First-principles data

The etch step (*N)3Si(NH2) + HF(g) + H2O(g) → (*N)2SiF(NH2) + *NH + H2O(g) (HF breaking the Si-N back bond, with H2O as the proton's relay) on a-Si₃N₄ surface at coverages of 4.3 nm⁻² for NH₂ and 4.3 nm⁻² for NH (initial coordination shell of the reacting Si: 4 N at 1.72, 1.75, 1.77 and 1.77 Å, scissile bond 1.77 Å, supercell area 1.16 nm²) was studied in HSE06-D3(BJ)//r2SCAN+rVV10 with a CCSD(T) cluster correction (remark: r2SCAN+rVV10 missed its lab check on barriers; a lower path may exist; its edge-sharing tetrahedra may be unusually reactive; one patch of a glass that a learned potential made; one site of one small amorphous model; the surface is metastable, as it has a lower form), where its E(TS) − E(adsorbed reactants) equals 1.72 eV, its ETS (relative to separated reactants) equals 0.57 eV and its reverse activation barrier with respect to the adsorbed final state equals 2.06 eV.
Within r2SCAN meta-GGA, an O atom (bonded to 1 In, 1 Ga and 1 Zn; 2.57 Å from the defect) at an O vacancy holding two H (charge +2; as one H on metal and a hydroxyl; the missing O was bonded to 2 Ga and 1 Zn; nearest metals Ga at 1.8 Å, Ga at 1.9 Å, Zn at 2.5 Å, Zn at 3.9 Å and Ga at 3.9 Å) in amorphous InGaZnO₄ (remark: not checked against measurements; a learned potential made the glass; without the cell's charged background, about 0.2 eV higher per unit of positive charge; with the core hole its sign may differ) is found to have an initial-state chemical shift of the O 1s binding energy from its mean in the defect-free film of 0.12 eV and an O 1s binding energy shift in the initial-state approximation, relative to the same atom without the defect of 0.30 eV.
An O atom (bonded to 3 Ga; 3.28 Å from the defect) at an O vacancy holding two H (charge 0; as two H on metals; the missing O was bonded to 3 Ga; nearest metals Ga at 2.0 Å, Ga at 2.0 Å, Ga at 2.5 Å, Ga at 3.2 Å and Ga at 3.6 Å) in amorphous In-Ga oxide (In:Ga = 1:5) was studied in HSE06 on r2SCAN geometries (remark: such values missed their lab check; a learned potential made the glass), where its ¹⁷O NMR quadrupolar coupling parameter C_Q equals 4.47 MHz.
Within HSE06 on r2SCAN geometries, an O atom (of a hydroxyl; neighbours Ga at 1.95 Å (which has 5 O), Ga at 1.99 Å (6 O), Zn at 2.38 Å (5 O); H at 0.973 Å; 0.97 Å from the defect) at an O vacancy holding two H (charge +2; as one H on metal and a hydroxyl; the missing O was bonded to 4 In; nearest metals In at 2.0 Å, In at 2.3 Å, In at 2.4 Å, In at 2.7 Å and In at 3.6 Å) in a-In–Ga–Zn–O with cation ratio In:Ga:Zn = 2:1:1 (remark: such values missed their lab check; a learned potential made the glass) is found to have a ¹⁷O NMR quadrupolar coupling parameter C_Q of -6.03 MHz and an asymmetry parameter η of the electric field gradient tensor of 0.57.
A C atom (bonded to 3 C and Ru; one of 2 alike) of intact adsorbed Ru(EtCp)2 on 0.25 ML O(hcp)/Ru(0001)-(2×2) (0.99 nm⁻² coverage) was studied in r2SCAN on r2SCAN+rVV10 geometries, where its Bader atomic charge q(C) in the electronic ground state equals -0.07 e.
Within r2SCAN meta-GGA, an O atom (bonded to 4 In; to 3 In without the defect; 2.67 Å from the defect) at interstitial H (charge -1; as H on metal; nearest metals In at 2.0 Å, In at 2.0 Å, In at 2.6 Å, In at 2.8 Å and In at 3.4 Å) in amorphous In₂O₃ (remark: such values missed their lab check; a learned potential made the glass; usually not the lowest form at this charge) is found to have a ¹⁷O NMR quadrupolar coupling parameter C_Q of 1.92 MHz and an asymmetry parameter η of the electric field gradient tensor of 0.81.
Within HSE06-D3(BJ)//r2SCAN+rVV10, the reaction Si-H* + HfCl4 → Si-HfCl3* + HCl (ligand exchange on a hydrogen-ended surface) on Si(100)-(2×1) with H-Si-Si-H surface dimers (in-plane supercell area 1.18 nm²) (remark: not checked against measurements) is found to have an E_ads before reaction (negative = bound) of -0.69 eV, an E_rxn (separated products vs. separated reactants) of 1.11 eV, a product-complex energy relative to the separated reactants (products adsorbed, not yet desorbed) of 0.72 eV and a desorption energy of the gaseous product of 0.40 eV.
Within PBEsol on HSE06 geometries, the hydrogen-nitrogen pair (Hᵢ–N_O) in α-quartz silicon dioxide [P3₂21, no. 154] (charge -1, spin 1/2, about C1 symmetry, nucleus: O with 2 Si at 1.60 to 1.69 Å, 2.87 Å from the atom with the most spin) (remark: this charge is never the stable one) is found to have a ¹⁷O Fermi contact term of -113 MHz, an anisotropic part b of the ¹⁷O hyperfine interaction (A∥ = a_iso + 2b) of -11.0 MHz, a ¹⁷O quadrupole coupling constant of -4.40 MHz and a spin density integrated over the atom's Voronoi cell of 0.090 electrons.
Interstitial copper at a (0001) single Shockley-type stacking fault, (3,1) in Zhdanov notation, in silicon carbide [P6₃mc, no. 186] (4H polytype, Zhdanov notation read toward the Si face, charge state +1, relative to its most stable bulk site on the lower-energy side of the polar fault) was studied in r2SCAN (VASP) (remark: not checked against measurements; uncertain by about 0.005 eV from the potential step across the fault), where its relative energy of the site coordinated by 4 C, 0.3 Å from the fault centre towards the cation-terminated face equals 0.045 eV, its defect site energy at a distance of 0.3 Å from the central plane of the fault in the anion-face direction (coordination: 4 Si, 6 C) equals 1.631 eV, its E_site (2.2 Å from the fault midplane toward the anion face, neighbors: 4 C) equals 0.014 eV, its defect site energy at a distance of 2.8 Å from the central plane of the fault in the anion-face direction (coordination: 4 Si, 6 C) equals 1.641 eV, its relative energy of the site coordinated by 3 C, 2.9 Å from the fault centre towards the cation-terminated face equals 0.379 eV and its E_site (4.7 Å from the fault midplane toward the anion face, neighbors: 3 C) equals 0.324 eV.
aqueous In-O scission with H₂O₂ as the etching species (no O-O cleavage, In(OH)F(H₂O)-OIn(OH)₂(H₂O) cluster for In₂O₃) (extra explicit waters: 3, etchant: 1 M, path: new group binds to the metal first) was studied in PBE0-D3(BJ)/SMD//B3LYP-D4 (remark: this method missed its lab check; includes the metal's uptake of water; the metal may hold too few waters; forms with a further bridge, which can be much lower, were left out), where its Gibbs energy change ΔG for forming the prereaction complex from the separated reactants at 25 °C equals -37.0 kJ mol⁻¹, its activation free energy from the separated reactants to the first transition state (In–O bond formation) at 25 °C equals -10.7 kJ mol⁻¹, its ΔG of the first intermediate (bond unbroken, new non-aqua ligand on the metal) vs. separated reactants at 25 °C equals -33.4 kJ mol⁻¹, its ΔG of the second intermediate vs. separated reactants (bond intact, new ligand other than H2O on the metal, 25 °C) equals -43.5 kJ mol⁻¹, its G(TS3, In-O breaking + H transfer) − G(separated reactants) at 25 °C equals 0.9 kJ mol⁻¹ and its G(product complex) − G(separated reactants) at 25 °C equals -17.8 kJ mol⁻¹.
Within PBE0-D3(BJ), the gas-phase reaction YCp2Me → YCp2 + Me is found to have an interatomic distance from yttrium to the carbon atom of the leaving ligand in the reactant of 2.376 Å, a total Wiberg-Mayer bond order to the leaving ligand of 0.74, a relaxed force constant of the bond that breaks of 134 N/m, a net charge on the dissociating ligand in the undissociated reactant from Bader analysis of -0.69 e and an electronic dissociation energy to unrelaxed fragments of 331 kJ mol⁻¹.
Within spin-polarized r2SCAN+rVV10 on geometries relaxed without spin, an MFM capacitor at V = 0 (film: Pca21 Hf₀.₅Zr₀.₅O₂ (001), both electrodes: TiN (111) with Ti termination) (8 cation planes thick, ordered alloy, rock-salt TiN strained to fit the film, abrupt single-domain model, polarization counted from cubic fluorite, with 1/2 O removed for each outermost cation at its top interface, polarized away from the top interface) (remark: not checked against measurements; the film became distorted at an interface; the reference film became distorted at an interface; includes any change in the interface's reconstruction) is found to have an uncorrected energy cost of removing oxygen from the stoichiometric interface, with O₂ at 0 K as reference of 5.73 eV per O removed.
Within LAK + Landauer transport, C at the asymmetric 33.6° grain boundary (-2 -13 5)/(-3 -3 2) (Σ33) in bcc Mo (lowest configuration found in the search, areal density 5.73 solute atoms/nm²) (remark: the same calculation in r2SCAN missed its lab check on pure metals' clean boundaries; a lower structure may exist) is found to have a ΔγGB (specific resistance change from the clean GB) of 0.243 fΩ m², an areal resistance of 1.13 fΩ m², a mean electron reflectance with the (2̄ 1̄3 5) grain as the incident side of 57.2 %, a mean electron reflectance with the (3̄ 3̄ 2) grain as the incident side of 56.8 % and a specific Landauer conductance (per unit area) of 0.5045 ×10¹⁵ S/m².
Within LDA + Kubo-Greenwood on PBEsol geometries, randomly distributed P_Ir substitutional defects in iridium [Fm3̄m, no. 225] (defect-to-lattice-site ratio 5.8:100, frozen ions, orientationally averaged) (remark: not checked against measurements; spin-orbit coupling, which is left out, would probably raise it) is found to have a residual resistivity ρ0 of 29.8 μΩ·cm and a residual resistivity per unit defect concentration of 5.2 μΩ cm per % of sites.
the gas-phase ion-pair formation e⁻ + AlMe(OtBu) → Al(OtBu)⁺ + CH3⁻ + e⁻ was studied in r2SCAN-D4//ωB97X-D3(BJ) (remark: not checked against measurements), where its thermodynamic energy threshold E_thr at 0 K equals 9.85 eV.
(CH₃)₃CNH(ad) → (CH₃)₃CN(ad) + H(ad) on β-Mo₂N(001) (Mo/N-terminated) was studied in harmonic transition-state theory on optB88-vdW//rev-vdW-DF2 (remark: the same calculation in rev-vdW-DF2 missed its lab check on barriers), where its log10(k1/s⁻¹), forward step, T = 200 °C equals 4.4, its log10(k1/s⁻¹), forward step, T = 300 °C equals 6.1, its log10(k1/s⁻¹), forward step, T = 400 °C equals 7.2 and its log10 of the backward rate constant in site⁻¹ s⁻¹ at 300 °C and unit coverages equals 1.2.